Calculated properties

## trigonal GeSi₂ (P3̄m1), neutral Si-on-Ge antisite defect (Si_Ge), biaxially strained by +1% in the (0001) plane ({111} in cubic notation), cell of 24 atoms
PBEsol results
average outward displacement of the defect's nearest neighbors: -0.034 Å
max. displacement of host atoms: 0.042 Å

## cubic CaF₂, neutral vacant Ca site (Va_Ca), 24-atom host supercell
PBEsol results
average outward displacement of the defect's nearest neighbors: 0.145 Å
max. displacement of host atoms: 0.145 Å

## monoclinic Ta₃Hf₂C₅ (C2/m), neutral Ta-on-Hf antisite defect (Ta_Hf), 30-atom host supercell
PBEsol results
average outward displacement of the defect's nearest neighbors: -0.032 Å
max. displacement of host atoms: 0.035 Å

## CsICl2 (R-3m), neutral Cl vacancy, 32-atom cell
LDA results
average outward displacement of the defect's nearest neighbors: -0.147 Å
max. displacement of host atoms: 0.147 Å